crystal	symmetry	system	method	remark	result
hexagonal La2O3	-	point defect Si_{La}, charge -1, atom: O with 1 Si at 1.73 Å and 3 La at 2.51 to 2.75 Å, 1.7 Å from the defect	r²SCAN	-	ground-state Bader charge of O -1.55 e; defect-induced change in the Bader charge on oxygen -0.19 e
beta-Si3N4	P63/m	vacancy of N next to interstitial H, charge +1, spin 1/2, on the N site with 3 Si at a mean 1.73 Å, about Cs symmetry, nucleus: Si with 3 N at 1.69 to 1.71 Å, 3.1 Å from the atom with the most spin	PBEsol on HSE06 geometries	this charge is never the stable one; the isotropic part lacks core polarization	²⁹Si a_iso -221 MHz; A_dip(²⁹Si) (A∥ = A_iso + 2A_dip) -18.5 MHz
a-SiO2 with 4.1 OH/nm²	-	etch step (*O)3Si(OH) + HBr(g) → (*O)3SiBr + H2O(g) (HBr replacing OH), initial Si site coordination: 4 O at 1.59/1.61/1.64/1.65 Å, A_cell = 1.45 nm²	RPBE//r2SCAN+rVV10	r2SCAN+rVV10 missed its lab check on barriers; a lower path may exist; one patch of a glass that a learned potential made; one site of one small amorphous model; the surface is metastable, as it has a lower form	energy barrier from the adsorbed state 1.42 eV; transition-state energy relative to the separated reactants 1.30 eV; reverse activation barrier relative to the adsorbed products 0.77 eV; max_(i<j) (Ej − Ei) along the reaction path, including desorption 1.46 eV
the reaction Mo((CH3)3CN)2(N(CH3)2)2* + H* → Mo((CH3)3CN)2(N(CH3)2)* + HN(CH3)2* on Mo(321)	-	-	RPBE//rev-vdW-DF2	only an estimate, as no saddle converged	activation barrier from reactants adsorbed at infinite separation 2.23 eV
a-Al2O3 between two TaN(001) contacts (4.8 extra O/nm²)	-	Ta atom (bonded to 1 O at 1.81 Å and 4 N at 2.10 to 2.25 Å; 0.5 Å outside the electrode's outer plane) in a stack	LAK ΔSCF on r2SCAN geometries	atoms' shifts narrowly missed their lab check; one small model of the interface; the stack has a lower, rebuilt form	Fermi-referenced Ta 4f binding energy of the solid minus the vacuum-referenced value for TaF5 gas -10.48 eV; Ta 4f binding energy shift relative to the average peak position in the electrode interior 1.16 eV
fluorinated α-Al2O3(0001), with 10.2 F per nm²	-	reaction Al* + 3 F* + 2 HBr(g) → Al vacancy + AlFBr2(g) + 2 HF(g) at a top Al atom (originally bonded to 3 F and 3 O), in a rebuilt form of the surface, 1.37 nm² cell	RPBE//r2SCAN+rVV10	r2SCAN+rVV10 missed its lab check on which materials etch; the starting site has a lower form; the surface has many rebuilt forms, and lower ones may exist	overall ΔE per removed atom 3.23 eV
electron-attachment-induced fragmentation of vapor-phase HfCl2(NH3) into HfCl(NH3)⁻ and neutral Cl	-	-	CCSD(T)//ωB97X-D3(BJ)	not checked against measurements; a ground state's spin is unsure	minimum energy thermochemically required for the reaction at 0 K 4.61 eV
dimerized Si(100)-(2×1) with one terminal Si-H bond per dimer atom	-	etch step (*Si)2(*SiH)SiH + HCl(g) → (*Si)2SiHCl + *SiH2 (HCl breaking the Si-Si dimer bond; biaxially strained by +2%), supercell cross-section 1.23 nm²	HSE06-D3(BJ)//r2SCAN+rVV10 with a CCSD(T) cluster correction	r2SCAN+rVV10 missed its lab check on barriers	activation energy Ea with respect to the adsorbed reactant state 1.60 eV; transition-state energy relative to the separated reactants 1.46 eV; reverse activation energy 2.45 eV; overall barrier height (largest energy of any state relative to any preceding state) 1.60 eV
near-interfacial V_O defect with one N atom added, a-SiO2 on a-InGaZnO4	-	0.3 angstroms inside the SiO2 (amorphous) from interface 1	HISS	one site in one model; a nearby site is lower; a lower state of another sort isn't counted; includes a wider rearrangement of the stack; not checked against measurements	binding energy with respect to atomic N (positive = exothermic binding), q = +2 → +2 2.52 eV; binding energy with respect to atomic N (positive = exothermic binding) at EF = EV + Eg/2 of amorphous InGaZnO4 3.45 eV
the aqueous cleavage of the Si-Cl bond of Si(OSiH3)3-Cl (a cluster model of SiO2 with leftover Cl) by HF2⁻	-	3 further explicit waters, etchant at 1 mol/L, associative path	LC-ωPBE-D3(BJ)/SMD//B3LYP-D4	this method missed its lab check	ΔGRC relative to isolated reactants (T = 25 °C) 40.8 kJ mol⁻¹; G(TS1) − G(separated reactants) for Si–F formation at 25 °C 49.7 kJ mol⁻¹; Gibbs free energy of the intermediate (adduct) relative to the separated reactants at 25 °C 19.9 kJ mol⁻¹; Gibbs energy of the Si–Cl cleavage transition state (TS2) at 25 °C measured from the reactants at infinite separation 31.4 kJ mol⁻¹; G(product complex) − G(separated reactants) at 25 °C -32.5 kJ mol⁻¹
TaP	No. 109	freestanding 0.66-nm-thick (100)-oriented thin film, 4 monolayers	r²SCAN	-	N(EF) 0.429 states/(eV atom)
gas-phase dissociative ionization e⁻ + HfCl2(NMe2) → HfCl2 + NMe2⁺ + 2 e⁻	-	-	r2SCAN-D4//ωB97X-D3(BJ)	not checked against measurements; a ground state's spin is unsure; the ion is taken intact, though it has a lower isomer	minimum energy thermochemically required for the reaction at 0 K 12.77 eV
interstitial Cl atom in the subsurface layers of the Al/Ni-terminated NiAl(110) slab	-	Cl: 1.4 at./nm², strongest-binding site 2.15–4.3 Å deep	RPBE on rescaled rev-vdW-DF2 geometries	the same calculation in rev-vdW-DF2 missed its lab check on pure metals	Cl absorption energy relative to gas-phase HCl − ½ H2 (negative = exothermic) 5.98 eV; ΔE relative to on-surface Cl 6.62 eV
bare Ru(0001) slab	-	reaction [C5H7O2]* + Ru(cymene)(chd) → [C5H7O2]Ru(cymene)* + chd (Ru(cymene)(chd) = (1,3-cyclohexadiene)(p-cymene)ruthenium) at a full inhibitor layer of acetylacetone (enol) (bound by Hacac → C5H7O2* + ½ H2; 2.5 per nm²), less one molecule per cell,, A = 1.57 nm², P = 10 Pa	transition-state theory on r2SCAN+rVV10	not checked against measurements; from a constrained structure, not a true saddle; the true top may be higher; with estimated vibrations	log10(A / s⁻¹) for the reaction from the adsorbed state at 250 °C 12.3; log10 of the rate constant from the adsorbed state in s⁻¹ at 250 °C 3.4
vitreous HfAl2O5	-	one He atom	rev-vdW-DF2 on r2SCAN+rVV10 geometries	not checked against measurements; a learned potential made the glass	solution energy at the most stable site (relative to the free gas, negative if bound, median of 5 cells) 0.34 eV
Si dangling bond (backed by two Si and one O) near the interface of SiO2 on Si(001) under 1.5% biaxial tension	-	in the silicon, 0.8 Å away from interface 2	HSE06	one site in one model; one charge is only metastable; this method failed its lab check	0/-1 CTL with respect to the VBM of Si 1.23 eV; separation of the Si conduction-band bottom from the 0/-1 charge-state transition level, E_CBM − ε -0.35 eV; Et − Ev (0/-1), a-SiO2 5.51 eV; trap depth below the conduction band of amorphous SiO2, 0/-1 transition 1.96 eV
a-In–Ga–Zn–O with cation ratio In:Ga:Zn = 2:1:1	-	O atom (bonded to 1 In and 2 Zn at 1.87 to 2.05 Å), defect-free quenched configuration #6	r²SCAN	such values missed their lab check; a learned potential made the glass	¹⁷O C_Q 4.88 MHz; asymmetry parameter η of the electric field gradient tensor 0.50
gas-phase reaction AlHBr2 → AlHBr + Br	-	-	a collision-limit estimate on ωB97M-V//PBE0-D3(BJ) with Lindemann falloff	not checked against measurements	common logarithm of an upper bound to k in s⁻¹ at 300 °C, N2 bath gas at 100 Pa -24.9
TiSi2	No. 70	point defect Ge_{Ti}	optB86b-vdW on r2SCAN geometries	not checked against measurements	E_sol(Ge), μ_Ge = E_bulk(Ge), μ_Ti = E_bulk(Ti) 4.54 eV
amorphous WO3 with 4.1 OH per nm² (a model of tungsten's native oxide)	-	reaction O-H* + Hf(NMe2)4 → O-Hf(NMe2)3* + HNMe2 (Hf(NMe2)4 = tetrakis(dimethylamido)hafnium) at a full inhibitor layer of trimethoxy(propyl)silane (bound by Si(nPr)(OMe)3 + H* → SiC5H13O2* + CH4O; 2.0 per nm²), less one molecule per cell,, 1.46 nm² cell	optB88-vdW//r2SCAN+rVV10	not checked against measurements; from a constrained structure, not a true saddle; one patch of a glass that a learned potential made	transition-state energy relative to the separated reactants -0.86 eV; reaction barrier from the adsorbed state 0.55 eV; ETS(inhibited) − ETS(uninhibited), each at its best site 0.59 eV
solid Co(C13H15)2 (C13H15 has SMILES CC(C)(C)[c-]1ccc2ccccc21)	-	molecular solid crystallizing in P21/c, primitive cell containing 2 formula units	rev-vdW-DF2	-	D_calc 1.339 g cm⁻³; length of the unique-axis lattice vector 10.550 Å
the gas-phase reaction GeCl2(NH3) → GeCl2 + NH3	-	-	a collision-limit estimate on r2SCAN-D4//PBE0-D3(BJ)	not checked against measurements	log10 of an upper bound on the high-pressure rate constant in s⁻¹ at 200 °C 7.2; log10 of an upper bound on the high-pressure rate constant in s⁻¹ at 300 °C 8.9; log10 of an upper bound on the high-pressure rate constant in s⁻¹ at 400 °C 10.1
adsorbed SiH4 on Si/Ti-terminated Ti5Si3(0001)	-	-	optB88-vdW//rev-vdW-DF2	the same calculation in rev-vdW-DF2 missed its lab check; the program warned about an electronic state	energy of adsorption (negative = exothermic) -2.27 eV
gaseous BF3(NH3)	-	name: amminetrifluoroboron	ωB97M-V//ωB97X-D3(BJ)	not checked against measurements	adiabatic ionization energy (cation is a weakly bound complex of fragments) 10.63 eV
reaction HiPr-amd* → iPr-amd* + H* on Al/Co-terminated CoAl(110)	-	HiPr-amd: N,N'-diisopropylacetamidine, iPr-amd: N,N'-diisopropylacetamidinate	harmonic transition-state theory on optB88-vdW//rev-vdW-DF2	the same calculation in rev-vdW-DF2 missed its lab check on barriers; the program warned about an electronic state	log10 k_fwd (s⁻¹) at 200 °C 7.2; log10 k_fwd (s⁻¹) at 300 °C 8.3; log10 k_fwd (s⁻¹) at 400 °C 9.0
free pair of neutral iron and rubidium atoms	-	lowest electronic state found, head-on collision, vs. center-of-mass energy	scalar-relativistic Hartree-Fock	not checked against measurements	distance of closest approach at 3000 eV 0.400 Å
the Hf vacancy on Hf/Si-terminated FeB-type HfSi(001)	-	ideal cut, lowest-energy termination	RPBE	the same calculation in r2SCAN missed its lab check on pure metals' adatoms; this ideal face wouldn't be stable in equilibrium	hopping barrier along [010] 1.71 eV; diffusion activation energy parallel to [010], including the defect formation energy, for the stoichiometric crystal at 300 °C 2.31 eV
gas-phase dissociative ionization e⁻ + GeMeEt → GeMe⁺ + C2H5 + 2 e⁻	-	-	PBE0-D3(BJ)//ωB97X-D3(BJ)	not checked against measurements	minimum energy thermochemically required for the reaction at 0 K 9.49 eV
aqueous oxidation of the Si-As bond of Si(OH)3-AsH2 (a cluster model of arsenic-doped silicon) by HO2⁻	-	with 3 extra water molecules treated explicitly, 1 mol L⁻¹ etchant, oxidation via a multistep mechanism	PBE0-D3(BJ)/SMD//B3LYP-D4	this method missed its lab check	ΔGRC relative to isolated reactants (T = 25 °C) -20.4 kJ mol⁻¹; G(TS1) − G(separated reactants) for Si–O formation at 25 °C 22.8 kJ mol⁻¹; Gibbs free energy of the intermediate (adduct) relative to the separated reactants at 25 °C 7.3 kJ mol⁻¹; ΔG(TS2) vs. separated reactants (As–O forming, Si–As and O–O breaking, H transfer, 25 °C) 15.2 kJ mol⁻¹; G(product complex) − G(separated reactants) at 25 °C -382.0 kJ mol⁻¹
fluorite-type CoSi2	-	point defect Sn_{Si}	PBEsol	not checked against measurements	one third of the trace of the isotropic elastic dipole tensor, Tr(P)/3 (positive if the defect expands the lattice) 12.1 eV
gaseous SrF2	-	name: strontium difluoride	ωB97M-V without VV10//ωB97X-D3(BJ)	-	molecular dipole moment 5.79 D
product complex (PC) for the ligand exchange SnCl2(g) + Al(CH3)3(g) → Sn(CH3)Cl(g) + Al(CH3)2Cl(g)	-	in the singlet electronic state	r2SCAN-D4//ωB97X-D3(BJ)	not checked against measurements	enthalpy minus the summed enthalpies of the isolated reactants, all at 298 K -139.8 kJ mol⁻¹